## the transition state of the gas-phase protolysis Ir(EtCp)(chd) + N2H4 → Ir(NH2NH)(chd) + EtCpH, singlet path; EtCpH: 1-ethylcyclopentadiene, chd: 1,3-cyclohexadiene
ωB97X-D3(BJ) results
breaking iridium–carbon bond distance: 2.24 angstrom
Mayer bond order (MBO) of the Ir–C bond being broken: 1.11
breaking hydrogen–nitrogen bond distance: 1.38 angstrom
Mayer bond order (MBO) of the H–N bond being broken: 0.35
forming Ir–N bond length: 2.06 angstrom
BO_Mayer(Ir–N) of the forming bond: 0.70

## MoP (#187), substrate-free layer, 1.75 nm thick, parallel to the (0001) plane, thickness 11 atomic layers, two Mo-terminated surfaces, plus an ordered top-side O adlayer, areal density 5.5 at./nm², T = 300 K, I ∥ [1-100]
PBEsol + non-self-consistent spin-orbit coupling on rescaled r2SCAN geometries results
remark: not checked against measurements
Sharvin conductance per unit width: 12.5 G₀/nm
G_ballistic/A: 0.556 ×10¹⁵ S/m²
ballistic G/A as a fraction of the bulk value: 0.897
(σ/τ)/(σ/τ)_bulk at equal constant τ: 0.564
ballistic conductance relative to the clean film along the same crystal direction: 0.895

## trimethylsilylated α-cristobalite SiO2(101) (2.4 OSiMe3/nm², 2.4 OH/nm²), C atom (in C2H6N; bonded to 3 H and N; C-N 1.46 Å; one of 2 alike) of reacted Sn(NMe2)4 (split into C4H12N2Sn (with no bond to the surface), C2H6N (on Si) and C3H9N (with CH3 from the slab, with no bond to the surface)), θ = 0.61 nm⁻²
PBEsol ΔSCF on r2SCAN+rVV10 geometries results
remark: its lab check passed, but had no case like this; one of several forms of this termination; other products may be lower
C 1s XPS binding energy referred to the vacuum level of the surface before adsorption and calibrated to a single measured peak: 290.65 eV

## sapphire (Al2O3), interstitial O (O_i), charge +2, spin 1, about C1 symmetry, nucleus: Al with 6 O at 1.77 to 1.94 Å, 1.87 Å from the atom with the most spin
PBEsol on HSE06 geometries results
remark: a lower, rearranged state exists; the ground state is unsure
Voronoi spin population of the atom: 0.004 electrons

## indium zinc oxide (amorphous, 1 In per 1 Zn), O atom (bonded to 3 In and 1 Zn; 3.57 Å from the defect) at interstitial H (charge -1; as a hydroxyl; nearest metals In at 2.7 Å, In at 2.7 Å, In at 2.9 Å, In at 3.1 Å and Zn at 3.1 Å)
HSE06 on r2SCAN geometries results
remark: such values missed their lab check; a learned potential made the glass; it may ionize in a larger cell; metals trap two of the electrons, and in HSE06 such forms are almost never as stable as charge +1; includes a lasting rearrangement of the glass
electric quadrupole coupling constant C_Q of the O-17 nucleus: 2.27 MHz

## t-Hf0.5Zr0.5O2 (space group P42/nmc) with 3.12% Ca on cation sites, 1.56% compensating V_O and 3.12% uncompensated V_O, each per O site, zero pressure, one Zr16Hf15CaO61 SQS
LDA results
remark: not checked against measurements
theoretical Eg (counting any defect levels): 1.01 eV

## aqueous complexation of [Ge(OH)4] by HF to produce [GeF(OH)3(H2O)]
LC-ωPBE-D3(BJ)/SMD//B3LYP-D4 with no outer waters results
remark: not checked against measurements, and ωB97M-V/SMD's mean absolute error on binding constants is 8.1 log units
decadic logarithm of Keq at 25 °C: 2.0

## InGaZnO4 (R3m) with Ta on 25% of the Zn sites (3.1×10²¹ cm⁻³), crystal with Ga and Zn in separate layers, periodic array of neutral dopants, at the undoped r2SCAN lattice, site symmetry m, no spin-orbit coupling
r2SCAN results
remark: the same calculation in HSE06 missed its lab check; another form is close in energy, and other methods may prefer it
electron conductivity effective mass: 0.835 m₀
bare plasma frequency ωp: 3.18 eV

## TiSi (#62), Si_Ti–V_Ti defect complex
r2SCAN + transition-state theory with r2SCAN vibrations results
remark: this method missed its lab check on diffusion in compounds; its lowest form is 2 × Ti vacancy plus Si interstitial; a lower path may exist; uses lower magnetic states in which it wasn't relaxed
log10 Dd ∥ a (defect diffusivity in cm²/s, T = 300 °C): -30.1

## the reaction Ti(CH3CH(CH3)O)2* + H* → Ti(CH3CH(CH3)O)* + CH3CH(CH3)OH* on N/Ti-terminated TiN(100)
r2SCAN+rVV10//rev-vdW-DF2 results
remark: the same calculation in rev-vdW-DF2 missed its lab check
activation energy Ea (reference: reactants adsorbed separately): 2.54 eV

## gas-phase dissociation Ti(iPr)Cl3 → Ti(iPr)Cl2 + Cl
r2SCAN-D4//ωB97X-D3(BJ) results
remark: not checked against measurements
0 K bond dissociation energy: 4.51 eV

## hydroxylated m-ZrO2(-111) slab carrying 4.5 bridging OH per nm², reaction MoCl5 → MoCl4* + Cl* at a full inhibitor layer of aniline (bound by aniline + OH* → C6H6N* + H2O; 2.3 per nm²), less one molecule per cell,, 1.33 nm² of surface per supercell
HSE06-D3(BJ)//r2SCAN+rVV10 results
remark: not checked against measurements
ΔE‡ relative to the separated reactants: -2.76 eV
surface reaction barrier starting from the adsorbed state: 0.50 eV
change in transition-state energy due to the inhibitor (inhibited − uninhibited, most favorable site on each): 0.66 eV
reaction energy to the adsorbed products, relative to the separated reactants: -3.09 eV

## reaction TiCl4(g) + SiH4(g) → Ti(SiH3)Cl3(g) + HCl(g)
transition-state theory with Eckart tunneling on r2SCAN-D4//ωB97X-D3(BJ) results
remark: not checked against measurements
log10 of the high-pressure-limit rate constant (cm³ molecule⁻¹ s⁻¹) at 100 °C: -38.1
log10 of the high-pressure-limit rate constant (cm³ molecule⁻¹ s⁻¹) at 200 °C: -32.7
log10 of the high-pressure-limit rate constant (cm³ molecule⁻¹ s⁻¹) at 300 °C: -29.1
log10 of the high-pressure-limit rate constant (cm³ molecule⁻¹ s⁻¹) at 400 °C: -26.5

## gas-phase dissociation ZrF4(thf)⁺ (in loosely held pieces) → ZrF3(thf) + F⁺, thf: tetrahydrofuran
ωB97M-V//ωB97X-D3(BJ) results
remark: not checked against measurements
D(0 K): 14.25 eV

## otherwise clean silicon (001)-2×1 surface with one carbon atom just beneath the site, reaction Cl* + H* → HCl(g) (recombinative desorption) at neighbouring atoms of two dimers in one row (Si-Cl and Si-H), slab model with a 2.36 nm² lateral cell
RPBE//r2SCAN+rVV10 results
remark: r2SCAN+rVV10 missed its lab check on barriers; a bare dimer is flat rather than buckled in some state; a state with two lone dangling bonds may have a lower, spin-polarized form
activation energy barrier (Ea): 2.46 eV
energetic span of the reaction path, desorption included (largest rise from any state to a later one): 2.55 eV

## hydroxylated anatase TiO2(001) at a terminal OH coverage of 4.7 nm⁻²
HSE06 ΔSCF on r2SCAN+rVV10 geometries results
remark: the real surface's full reconstruction is left out
binding energy Eb of the 1s level of interior oxygen approximately 5 Å deep (with respect to the vacuum level, aligned to one measured peak): 535.76 eV

## HF2⁻-induced splitting of Si(OH)3-OSiF3 (SiO2 model cluster) at its Si–O bond under aqueous conditions, extra explicit waters: 3, etchant: 1 M, mechanism: associative
ωB97M-V/SMD//B3LYP-D4 results
remark: this method missed its lab check
in vacuo electronic energy contribution to the free energy of activation at 25 °C: -139.0 kJ/mol
solvation contribution to the Gibbs free energy of activation (implicit solvent, 25 °C): 93.3 kJ/mol
ΔZPVE term in ΔG‡ (25 °C): 12.6 kJ/mol
thermal enthalpy term in the activation free energy at 25 °C: -3.7 kJ/mol
entropy term (-TΔS) of the free energy barrier at 25 °C: 64.4 kJ/mol

## amorphous In-Ga-Zn-O (In:Ga:Zn = 2:1:1), In atom (bonded to 5 O at 2.00 to 2.56 Å), melt-quench model no. 1, without defects
r2SCAN with semicore states results
remark: such values missed their lab check, which had only other elements; a learned potential made the glass
¹¹⁵In C_Q: -164 MHz

## amorphous In2O3, In atom (with a share of the trapped electrons; neighbours O at 2.06, 2.07, 2.19 and 2.23 Å; nearest metal In at 2.99 Å; 3.21 Å from the defect) at interstitial H (charge -1; as a hydroxyl; nearest metals In at 2.6 Å, In at 2.7 Å, In at 2.7 Å, In at 3.2 Å and In at 3.2 Å)
r2SCAN results
remark: such values missed their lab check, which had only other elements; a learned potential made the glass; it may ionize in a larger cell; metals trap two of the electrons, and in HSE06 such forms are almost never as stable as charge +1; includes a lasting rearrangement of the glass
¹¹⁵In C_Q: -221 MHz
quadrupolar asymmetry parameter ηQ: 0.46

## AlNi (#221), Cl at a vacancy trap on the Ni sublattice, Cl coordinated by 8 Al and 6 Ni, vacancy formation energy included, Cl referenced to Cl2 gas and removed Ni to elemental Ni
RPBE on rescaled r2SCAN geometries results
remark: not checked against measurements
heat of solution without zero-point correction: 3.65 eV
energy of dissolution (r2SCAN ZPVE included): 3.65 eV

## (Zn, Ti)-codoped w-GaN with Zn on 4.17% and Ti on 4.17% of cation sites, zero pressure, one Ga44Zn2Ti2N48 SQS
r2SCAN results
remark: not checked against measurements
k_t²: 1.5 %

## single Cu atom adsorbed on clean AlN(10-10)
PBEsol results
remark: the same calculation in r2SCAN+rVV10 missed its lab check on metal adatoms
Eb of the adatom relative to the free atom (negative = bound): -2.392 eV

## gaseous GaH2(SiH3)
PBE0-D3(BJ) results
molecular dipole moment: 0.13 D
E_HOMO: -7.63 eV
theoretical H-L gap: 5.50 eV
zero-point energy (ZPE): 96.9 kJ/mol
S°(298 K): 309 J/(mol K)
calculated harmonic wavenumber of the strongest IR absorption band: 1963 cm-1

## hydroxylated monoclinic HfO2(-111), with 2.3 terminal OH and 2.3 bridging OH per nm², band of the bend of OH bonded to two Hf (mixed with the Hf-O stretch of OH bonded to two Hf; the 4th highest in wavenumber of 5 such; one mode per cell) at the reacting site before the step O-H* + O-HfCl3* → (O)2HfCl2* + HCl (earlier: HfCl4 binds at O-H and loses Cl as HCl), 1.3 nm² cell
PBEsol results
remark: not checked against measurements; less sure, as it couples to atoms that were held
IR intensity per cell with the field normal to the surface: 0.4 km/mol

## Rh (#225), phosphorus atoms randomly occupying rhodium lattice sites, c = 2.9/100 per lattice site, no phonons, direction-averaged
PBEsol + Kubo-Greenwood results
remark: not checked against measurements
residual (zero-temperature) resistivity: 11.7 uOhm cm
specific residual resistivity of the defects ρ0/c: 4.1 μΩ cm per % of sites

## BaPt2Cd4 (P42/mnm), r2SCAN structure
LAK results
specific Sharvin conductance, (001) plane: 0.471 ×10¹⁵ S/m²
specific Sharvin conductance, (100) plane: 0.359 ×10¹⁵ S/m²
specific Sharvin conductance, (110) plane: 0.371 ×10¹⁵ S/m²
specific Sharvin conductance, (101) plane: 0.476 ×10¹⁵ S/m²
specific Sharvin conductance, (111) plane: 0.468 ×10¹⁵ S/m²

## P2O5-SiO2 glass with an atomic ratio Si:P of 8:1 (model composition Si32P4O74), one CO2 molecule
transition-state theory on rev-vdW-DF2 on r2SCAN+rVV10 geometries results
remark: not checked against measurements; the glass is a bond-switching model; uncertain by an order of magnitude or more; a real film may be far more permeable; in some cells what the saddle joins is unconfirmed, or the barrier is only a lower bound for its path
lg P at 200 °C (permeability P in mol/(m·s·Pa), dilute permeant, median over 5 cells): -26.6
lg P at 400 °C (permeability P in mol/(m·s·Pa), dilute permeant, median over 5 cells): -23.4
lg P at 900 °C (permeability P in mol/(m·s·Pa), dilute permeant, median over 5 cells): -20.0

## h-BN (#194), Cr at an interstitial site (Cr_i), under the most favourable growth conditions for the dopant, Δμ_Cr = 0 eV relative to the elemental phase
r2SCAN+rVV10 with HSE06 band edges results
remark: a lower state may be missing; an unsure finite-size correction; not checked against measurements
ΔEf(q = +3) with the Fermi energy at the VBM: -0.42 eV
ΔEf(q = +2) with the Fermi energy at the VBM: -0.60 eV

## Ge–H oxidation in Ge(SiH3)2F–H (SiGe model cluster) by HO2⁻(aq), 3 more waters included explicitly, 1 mol dm⁻³ etchant, oxidation proceeds stepwise
PBE0-D3(BJ)/SMD//B3LYP-D4 results
remark: this method missed its lab check; ωB97M-V's barriers for Ge and SiGe are far above those from measured etch rates
Δ‡G at 25 °C (greatest increase from the reactants or any preceding local minimum): 98.9 kJ/mol
base-10 logarithm of the per-bond Eyring rate in s⁻¹ at 25 °C and an etchant concentration of 1 mol L⁻¹: -4.5

## amorphous In-Ga-Zn-O (In:Ga:Zn = 1:1:4), Zn atom (bonded to 4 O; 3.30 Å from the defect) at an O vacancy (charge 0; the missing O was bonded to 4 Zn; nearest metals Zn at 1.5 Å, Zn at 1.8 Å, Zn at 1.9 Å, Zn at 2.8 Å and Zn at 3.3 Å)
r2SCAN results
remark: such values missed their lab check; a learned potential made the glass
⁶⁷Zn C_Q: 24.8 MHz
quadrupolar asymmetry parameter ηQ: 0.43

## cristobalite-like GeSe2 (I-42d), interstitial Al
HSE06 results
remark: this charge state isn't settled
distance between Al and its nearest neighbor Se in the +3 charge state: 2.45 angstrom
distance between Al and its nearest neighbor Se in the +2 charge state: 2.36 angstrom
distance between Al and its nearest neighbor Se in the +1 charge state: 2.41 angstrom
distance between Al and its nearest neighbor Se in the 0 charge state: 2.38 angstrom
distance between Al and its nearest neighbor Se in the -1 charge state: 2.28 angstrom
distance between Al and its nearest neighbor Se in the -2 charge state: 2.31 angstrom

## elementary step CHCHCHCHC(CH)O* + * → CHCHCHCHC(C)O* + H* on Ir(211)
RPBE//rev-vdW-DF2 results
reaction barrier measured from the adsorbed reactant: 1.03 eV